Simulation summary

Within DFT-r2SCAN, Sr2ScOsO6 (Fm-3m, cubic) is found to have a ΔHf of -2.78 eV per atom.
Within r2SCAN+rVV10, Bi2SO5 (P1, triclinic) is found to have a ΔHf of -1.46 eV per atom.
Within r2SCAN+rVV10, Fe3TaSe5 (P3m1, trigonal) is found to have a ΔHf of -0.43 eV per atom.
Within r2SCAN+U, NiTcO3 (R3c) is found to have a ΔHf of -1.52 eV per atom.
Within DFT-r2SCAN, CoNi2Ge2 (C2/m) is found to have a ΔHf of -0.18 eV per atom.
BaSnSb2S6 (C2/c) was studied in DFT-r2SCAN, where its ΔHf equals -0.77 eV per atom.
SrInRuO5 (P21/c) was studied in DFT-r2SCAN, where its ΔHf equals -1.81 eV per atom.
Be4SiP4 (P-43m, cubic) was studied in DFT-r2SCAN, where its ΔHf equals -0.25 eV per atom.
Hg3IrO6 (R-3c) was studied in DFT-r2SCAN, where its ΔHf equals -0.46 eV per atom.
Within r2SCAN+U, Li2Zn6MnFeO8(CO3)2 (P1, triclinic) is found to have a ΔHf of -1.78 eV per atom.
La2Ni (C2/m) was studied in DFT-r2SCAN, where its ΔHf equals -0.19 eV per atom.
Within DFT-r2SCAN, InBi (P4/nmm) is found to have a ΔHf of -0.03 eV per atom.
Sc2SnO5 (Pnma, orthorhombic) (no spin) was studied in r2SCAN+U, where its ΔHf equals -3.04 eV per atom.
Within r2SCAN+rVV10, In2BiSb (Cmmm, orthorhombic) is found to have a ΔHf of -0.04 eV per atom.
Within DFT-r2SCAN, HfZr2C (C2/m, monoclinic) (no spin) is found to have a ΔHf of -0.46 eV per atom.
Within r2SCAN+rVV10, Ag4P3 (P2_1/m, monoclinic) is found to have a ΔHf of 0.03 eV per atom.